Calculated properties

With transition-state theory on rev-vdW-DF2//r2SCAN+rVV10, we obtain for the reaction O-H* + Ru(EtCp)(NC4H4) → O-Ru(EtCp)* + pyrrole (Ru(EtCp)(NC4H4) = (ethylcyclopentadienyl)(pyrrolyl)ruthenium) on TiN(111) with θ(O) = 1 at the next N sites and θ(H) = 1/3 on top of the O (10 Pa gas pressure, 0.93 nm² cell) (remark: this method missed its lab check on sticking probabilities; a higher saddle may lie on the way; an unconfirmed saddle) an Arrhenius activation energy of the surface reaction starting from the adsorbed state at 250 °C of 1.64 eV, a decadic logarithm of the rate coefficient in s⁻¹ for reaction out of the adsorbed state at 250 °C of -2.2 and a base-10 logarithm of the reactive sticking coefficient, 250 °C of -9.7. With r2SCAN + Kubo-Greenwood on PBEsol geometries, we obtain for randomly located copper vacancy defects (V_Cu) in Al2Cu (space group I4/mcm, #140) (concentration 36% on the copper sublattice, 11.9 per 100 sites overall, frozen ions, orientationally averaged) (remark: not checked against measurements; a cell changed shape, which a film might not allow) a residual resistivity ρ0 of 14.9 micro-ohm cm and a ρ_res/c (c = defect concentration) of 1.3 μΩ cm per % of sites. Calculations on the complexation reaction [SnF2(H2O)] + F⁻ ⇌ [SnF3]⁻ + H2O in aqueous solution with r2SCAN-D4/SMD//B3LYP-D4 with no outer waters (remark: the same calculation in ωB97M-V/SMD missed its lab check; the method's mean absolute error on like measurements is 8.8 log units) yield a log K for binding at 25 °C of 17.8. Calculations on the gas-phase dissociation W(C2H4)(CO)4⁺ → W(CO)4 + C2H4⁺ with ωB97M-V//ωB97X-D3(BJ) (remark: not checked against measurements) yield a ΔE of dissociation at 0 K of 4.47 eV. With r2SCAN+rVV10//rev-vdW-DF2, we obtain for the cyclic adsorbate cyclo[C(CHCH)CHCHCHCHCH] on a Mo(321) slab (remark: the same calculation in rev-vdW-DF2 missed its lab check) an E_f (vs. CH4(g), H2(g)) of 6.26 eV. With rev-vdW-DF2, we obtain for SiBr3CH3 adsorbed on the Si-terminated (112) surface of tetragonal WSi2 a ΔZPE of adsorption of 0.02 eV, a net charge of the adsorbed species by Bader analysis of -0.02 e, a ΔΦ (after minus before adsorption) at one adsorbate per 1.24 nm² of -0.67 eV and a wavenumber of the stiffest harmonic adsorbate mode of 3043 cm^-1. Calculations on crystalline InGaZnO4 (R3m) containing 7.7×10²⁰ cm⁻³ of substitutional Si on 6.25% of the Ga positions (crystal with separate Ga and Zn layers, neutral dopants in a periodic supercell, undoped r2SCAN lattice parameters, without SOC) with DFT (r2SCAN) (remark: the same calculation in HSE06 missed its lab check) yield a calculated bandgap shift upon doping, measured between the host-like band edges of -0.002 eV. With r2SCAN+rVV10, we obtain for cation-codoped polar orthorhombic ZrO2 containing Gd (12.5% of cation sites) and Nb (12.5% of cation sites) (no applied stress, one quasirandom Zr24Gd4Nb4O64 supercell, single-domain homogeneous reversal by way of the T phase (P4_2/nmc)) (remark: not checked against measurements) a polarization reversal barrier of 18.9 meV per formula unit, an energy of the switched state relative to the initial state, with the dopant sites unchanged of -3.7 meV per formula unit and a spontaneous polarization Ps (half the switched charge along c) of 51.9 μC/cm². Calculations on SiH2CH3 adsorbed on Si-terminated TaSi2(10-12) with r2SCAN+rVV10//rev-vdW-DF2 (remark: the same calculation in rev-vdW-DF2 missed its lab check) yield an E_f [CH4(g)/SiH4(g)/H2(g) reference] of -0.90 eV. Calculations on wurtzite ZnO with 25% Be on the cation sublattice ((0001) growth plane, -3% biaxial strain, one quasi-random Zn36Be12O48 simulation cell, free of domain walls) with DFT-PBEsol (remark: the same calculation in r2SCAN+rVV10 missed its lab check; functionals disagree widely) yield a piezoelectric charge constant d33,f of a clamped film, perpendicular to the film plane of 0.91 pm/V. With r2SCAN+rVV10, we obtain for wurtzite GaN with 4.17% Mg and 4.17% Hf on the cation sublattice (zero external stress, random alloy modelled by one Ga44Mg2Hf2N48 SQS) (remark: not checked against measurements) a static dielectric constant perpendicular to c at fixed strain of 9.67 and a low-frequency dielectric constant for E ∥ c, clamped cell of 10.90. Calculations on one Nb atom on free-standing monolayer 1H-WSe2 with two Se vacancies, one in each face and as close as they can be (where it lands) with r2SCAN+rVV10 (remark: this method missed its lab check) yield a d⊥ from the sheet mid-plane of 1.82 Å.